Computed values

* a-HfSiO4, reaction Hf-O + CH3OH → Hf-OCH3 + H-O of one molecule with one Hf-O bond, representative Hf–O bond of 2.11 Å, attacked Hf 6-coordinated by O, leaving O bonded to 1 Si and 2 Hf at 92° and 135° to the bond, reactant complex with the molecule alongside: r2SCAN+rVV10 (remark: a learned potential made the glass) Hf···O separation of the attacked centre and the leaving atom 2.08 Å, Hf–O distance (attacked atom to the molecule's O) 2.21 Å, separation between the incoming molecule's O and the transferred H 0.98 Å, distance d(O–H) between the leaving and transferred atoms 2.79 Å